DFT results

With r2SCAN meta-GGA, we obtain for interstitial H next to interstitial H in β-Si3N4 in P63/m (charge 0, C3h symmetry, local vibrational mode: the only one, mainly a stretch of H-H) a harmonic isotopic wavenumber shift for H → D substitution at both H sites of the defect of -1306.4 cm^-1 and a harmonic frequency ratio r = ω(H,H)/ω(D,D) for the doubly deuterated defect of 1.414.